DFT results

wurtzite ZnS containing 25 at.% magnesium relative to total cations, zero external stress, random alloy modelled by one Zn36Mg12S48 SQS / r2SCAN+rVV10 / volume per cation site: 40.26 Å3 / lattice parameter ratio c/a: 1.634 / average internal parameter u: 0.3753
polar orthorhombic (Pca21) Hf0.5Zr0.5O2 with Sr on 6.25% of the cation sites and compensating vacancies on 3.12% of the O sites, (001) film at +2% biaxial strain, one quasi-random Hf15Zr15Sr2O62 cell / r2SCAN+rVV10 / volume per cation site: 34.98 Å3 / d_polar, anion average, referenced to fluorite sites: 0.254 angstrom / (σ_xx + σ_yy)/2 with z along the plane normal, tensile positive: 7.5 GPa
holmium-doped Hf0.5Zr0.5O2, antipolar orthorhombic phase (Pbca), 6.25% of cation sites doped, 1.56% of oxygen sites vacant as compensation, zero external stress, random alloy modelled by one Hf15Zr15Ho2O63 SQS / r2SCAN+rVV10 / volume per cation site: 33.63 Å3
wurtzite-type AlN containing O at 6.25% of anion sites and charge-balancing cation vacancies at 2.08% of cation sites, (0001) film at +1% biaxial strain, Al47N45O3 cell, uniform polarization reversal through the layered hexagonal structure / r2SCAN+rVV10 / transition-state cell volume normalised by the number of cation sites: 18.41 Å3 / c/a at the transition state: 1.380 / calculated energy gap (at the transition state): 4.25 eV
Sc,H-codoped polar orthorhombic HfO2 (Pca2₁) with Sc on 6.25% of cation sites and H on 3.12% of anion sites, stress-free, one Hf30Sc2O62H2 SQS, most favourable unconstrained ferroelectric reversal path identified in a cell of 32 f.u. / r2SCAN+rVV10 / transition-state cell volume normalised by the number of cation sites: 32.76 Å3 / calculated energy gap (at the transition state): 4.69 eV
polar orthorhombic (Pca21) HfO2 with Mg on 6.25% of the cation sites and W on 6.25% of the cation sites, stress-free, one quasi-random Hf28Mg2W2O64 cell / r2SCAN+rVV10 / volume per cation site: 32.83 Å3 / d_polar, anion average, referenced to fluorite sites: 0.276 angstrom
gallium-doped ZrO2, antipolar orthorhombic phase (Pbca), 12.5% of cation sites doped, 3.12% of oxygen sites vacant as compensation, coherent with the (111) plane of the polar phase at +2% biaxial strain, in its own most stable orientation, one SQS supercell (Zr28Ga4O62) / r2SCAN+rVV10 / volume per cation site: 34.04 Å3 / (σ_xx + σ_yy)/2 with z along the plane normal, tensile positive: 5.4 GPa
barium and niobium co-doped o-Hf0.5Zr0.5O2 (Pbcn), dopant contents 6.25% Ba and 12.5% Nb of cation sites, zero external stress, random alloy modelled by one Hf13Zr13Nb4Ba2O64 SQS / r2SCAN+rVV10 / volume per cation site: 36.76 Å3
wurtzite ZnO containing 8.33 at.% cadmium relative to total cations, biaxially strained (+2%) (0001) film, single Zn44Cd4O48 SQS, coherent polarization reversal through the layered hexagonal phase / r2SCAN+rVV10 / transition-state cell volume normalised by the number of cation sites: 22.54 Å3 / c/a at the transition state: 1.420 / calculated energy gap (at the transition state): 1.27 eV
silicon-doped wurtzite ZnO (4.17% of the cation sites) with 4.17% compensating cation vacancies, cell relaxed to zero stress, single Zn44Si2O48 SQS, all units switched together via the layered hexagonal phase / r2SCAN+rVV10 / transition-state cell volume normalised by the number of cation sites: 22.10 Å3 / c/a at the transition state: 1.303 / calculated energy gap (at the transition state): 1.32 eV
HfO2:(Ba,Nb) in the polar Pca2₁ phase, on 6.25% and 12.5% of cation sites respectively, stress-free, one Hf26Nb4Ba2O64 SQS, most favourable unconstrained ferroelectric reversal path identified in a cell of 32 f.u. / r2SCAN+rVV10 (remark: the saddle is unconfirmed) / transition-state cell volume normalised by the number of cation sites: 34.43 Å3 / calculated energy gap (at the transition state): 3.29 eV
wurtzite ZnO with La on 4.17% of the cation sites and compensating vacancies on 2.08% of the cation sites, stress-free, one quasi-random Zn45La2O48 cell, uniform polarization reversal through the layered hexagonal structure / r2SCAN+rVV10 / transition-state cell volume normalised by the number of cation sites: 22.85 Å3 / c/a at the transition state: 1.307 / calculated energy gap (at the transition state): 1.47 eV
polar orthorhombic (Pca21) HfO2 with Nd on 6.25% of the cation sites and compensating vacancies on 1.56% of the O sites, (001) film at 0% biaxial strain, one quasi-random Hf30Nd2O63 cell, uniform polarization reversal through the tetragonal structure / r2SCAN+rVV10 (remark: the tetragonal structure is distorted; 4f levels left out) / transition-state cell volume normalised by the number of cation sites: 33.81 Å3 / calculated energy gap (at the transition state): 4.13 eV
ZrO2:S in the polar Pca21 orthorhombic phase, 6.25% anion-site substitution, zero stress, Zr32O60S4 supercell, lowest-energy unconstrained polarization switching path found for 32 formula units / r2SCAN+rVV10 / transition-state cell volume normalised by the number of cation sites: 35.01 Å3 / calculated energy gap (at the transition state): 2.83 eV
polar orthorhombic (Pca21) ZrO2 with Sr on 3.12% of the cation sites, compensating vacancies on 1.56% of the O sites and uncompensated vacancies on 3.12% of the O sites, stress-free, one quasi-random Zr31SrO61 cell, uniform polarization reversal with oxygen crossing the cation planes, through Pbcm / r2SCAN+rVV10 / transition-state cell volume normalised by the number of cation sites: 32.96 Å3 / calculated energy gap (at the transition state): 1.26 eV
wurtzite Al0.75Sc0.25N with 8.33% Mg and 8.33% Si on the cation sublattice, cell relaxed to zero stress, single Al28Sc12Si4Mg4N48 SQS, all units switched together via the layered hexagonal phase / r2SCAN+rVV10 / transition-state cell volume normalised by the number of cation sites: 21.45 Å3 / c/a at the transition state: 1.286 / calculated energy gap (at the transition state): 2.26 eV
wurtzite GaN with 8.33% Ca and 8.33% Ti on the cation sublattice, biaxially strained (+2%) (0001) film, single Ga40Ca4Ti4N48 SQS, coherent polarization reversal through the layered hexagonal phase / r2SCAN+rVV10 / transition-state cell volume normalised by the number of cation sites: 22.56 Å3 / c/a at the transition state: 1.445 / calculated energy gap (at the transition state): 1.81 eV
wurtzite Al0.75Sc0.25N with 2.08% Ca and 2.08% Si on the cation sublattice, stress-free, one Al34Sc12SiCaN48 SQS, most favourable unconstrained ferroelectric reversal path identified in a cell of 48 f.u. / r2SCAN+rVV10 / transition-state cell volume normalised by the number of cation sites: 22.94 Å3 / c/a at the transition state: 1.560 / calculated energy gap (at the transition state): 3.60 eV
polar orthorhombic (Pca21) Hf0.5Zr0.5O2 with Ba on 6.25% of the cation sites and compensating vacancies on 3.12% of the O sites, clamped to the polar phase's (001) plane at -2% biaxial strain, in its own lowest orientation, one quasi-random Hf15Zr15Ba2O62 cell / r2SCAN+rVV10 / volume per cation site: 34.04 Å3 / (σ_xx + σ_yy)/2 with z along the plane normal, tensile positive: -0.8 GPa
HfO2:(Sc,W) in the polar Pca2₁ phase, on 12.5% and 6.25% of cation sites respectively, stress-free, one Hf26Sc4W2O64 SQS, homogeneous ferroelectric reversal along the tetragonal-mediated path / r2SCAN+rVV10 (remark: the tetragonal structure is distorted) / transition-state cell volume normalised by the number of cation sites: 33.34 Å3 / calculated energy gap (at the transition state): 3.00 eV
Pca2₁ Hf0.75Zr0.25O2 with 6.25% Ga on cation sites, compensated by vacancies on 1.56% of O sites, stress-free, one Hf23Zr7Ga2O63 SQS, most favourable unconstrained ferroelectric reversal path identified in a cell of 32 f.u. / r2SCAN+rVV10 (remark: the saddle is unconfirmed) / transition-state cell volume normalised by the number of cation sites: 33.12 Å3 / calculated energy gap (at the transition state): 4.29 eV
Ti-alloyed polar Pca2₁ HfO2 with Ti on 12.5% of cation sites, (001) thin film, in-plane biaxial strain +2%, one Hf28Ti4O64 quasirandom supercell, homogeneous ferroelectric switching along the polar/spacer layer-exchange path / r2SCAN+rVV10 / transition-state cell volume normalised by the number of cation sites: 33.65 Å3 / calculated energy gap (at the transition state): 3.38 eV
ZrO2:(Ba,Nb) in the polar Pca2₁ phase, on 6.25% and 12.5% of cation sites respectively, zero pressure, single Zr26Nb4Ba2O64 SQS realization, uniform (no nucleation or domain walls) switching via Pbcm with through-plane O displacement past the cations / r2SCAN+rVV10 / transition-state cell volume normalised by the number of cation sites: 34.16 Å3 / calculated energy gap (at the transition state): 3.26 eV
wurtzite AlN with 16.7% Ca and 16.7% Ti on the cation sublattice, (0001) film, equibiaxial strain -2%, one SQS realization (Al32Ca8Ti8N48), lowest unconstrained path found for polarization switching in 48 f.u. / r2SCAN+rVV10 / transition-state cell volume normalised by the number of cation sites: 23.09 Å3 / c/a at the transition state: 1.651 / calculated energy gap (at the transition state): 1.79 eV
sphalerite-type Zn0.67Mg0.33O with S on 2.08% of the anion positions, zero external stress, random alloy modelled by one Zn32Mg16O47S SQS / r2SCAN+rVV10 / volume per cation site: 23.67 Å3
wurtzite Al0.67Sc0.33N with As on 2.08% of the anion sites, stress-free, one quasi-random Al32Sc16N47As cell, uniform polarization reversal through the layered hexagonal structure / r2SCAN+rVV10 / transition-state cell volume normalised by the number of cation sites: 22.28 Å3 / c/a at the transition state: 1.268 / calculated energy gap (at the transition state): 1.48 eV
Zn-doped tetragonal (P42/nmc) Hf0.5Zr0.5O2 with Zn on 3.12% of cation sites and compensating vacancies on 1.56% of O sites, coherent with the (111) plane of the polar phase at +2% biaxial strain, in its own most stable orientation, one SQS supercell (Zr16Hf15ZnO63) / r2SCAN+rVV10 (remark: the tetragonal cell is distorted, and is tetragonal only on average) / volume per cation site: 33.80 Å3 / (σ_xx + σ_yy)/2 with z along the plane normal, tensile positive: 2.3 GPa
cubic rocksalt (B1) GaN with 4.17% dysprosium substitution on the cation sublattice, zero external stress, random alloy modelled by one Ga46Dy2N48 SQS / r2SCAN+rVV10 / volume per cation site: 19.16 Å3
HfO2 in the polar orthorhombic Pca2_1 phase, in-plane cell vectors of the polar phase's (101) plane scaled by +3% biaxial strain, own orientation of lowest energy / r2SCAN+rVV10 / volume per cation site: 34.28 Å3 / (σ_xx + σ_yy)/2 with z along the plane normal, tensile positive: 10.0 GPa
wurtzite Al0.67Sc0.33N containing 16.7 at.% yttrium relative to total cations, biaxially strained (-3%) (0001) film, single Al24Sc16Y8N48 SQS, coherent polarization reversal through the layered hexagonal phase / r2SCAN+rVV10 / transition-state cell volume normalised by the number of cation sites: 21.98 Å3 / c/a at the transition state: 1.410 / calculated energy gap (at the transition state): 1.39 eV
Pca2₁ ZrO2 with 12.5% Gd on cation sites, compensated by vacancies on 3.12% of O sites, (001) film, equibiaxial strain +2%, one SQS realization (Zr28Gd4O62), lowest unconstrained path found for polarization switching in 32 f.u. / r2SCAN+rVV10 (remark: a more distorted form of the stress-free polar phase is lower; 4f levels left out) / transition-state cell volume normalised by the number of cation sites: 35.81 Å3 / calculated energy gap (at the transition state): 3.84 eV
Al,H-codoped polar orthorhombic Hf0.5Zr0.5O2 (Pca2₁) with Al on 3.12% of cation sites and H on 1.56% of anion sites, fully relaxed at zero stress, one Zr16Hf15AlO63H special quasirandom structure, uniform switching path that exchanges the polar and spacer layers / r2SCAN+rVV10 (remark: another path to the same state is lower) / transition-state cell volume normalised by the number of cation sites: 35.49 Å3 / calculated energy gap (at the transition state): 4.97 eV